DFT results

compound & space group & system & theory & mean electron mass [m_e] & measured \\
\hline
BaYSe2F & P4/mmm & - & PBEsol & 0.30 & - \\
RbBr & R3m & in the RbCl lattice & r2SCAN & 0.37 & - \\
ordered W$_{0.5}$Mo$_{0.5}$O$_{3}$ & - & atomically thin sheet & LDA & 0.57 & - \\
SrCu2O2 & I41/amd & +2% biaxial strain in the (001) plane & r2SCAN & 0.63 & - \\
keatite (SiO$_{2}$) & - & - & MVS & 0.54 & SiO2 (amorphous): electron mass = 0.5 m_e (film, tunnelling effective mass, thermally grown thin oxide, Fowler-Nordheim tunnelling) \\
C4H6Cl10Si4 & P-1 & - & LDA & 0.97 & - \\
Al$_{5}$GaP$_{5}$As & P3m1 & - & PBEsol & 0.33 & - \\
SnZnAg$_{2}$S$_{4}$ & P$\bar{4}$2c & - & WC & 0.10 & - \\
SrNa$_{2}$Se$_{2}$ & P$\bar{3}$m1 & - & HSE06 & 0.24 & - \\
gamma-Li$_{3}$PO$_{4}$ & - & - & PBEsol & 0.62 & - \\
MgZn5Se6 & P3m1 & - & PBEsol & 0.10 & - \\
ordered Mg$_{0.75}$Cd$_{0.25}$O & Cmmm & - & mTASK & 0.34 & - \\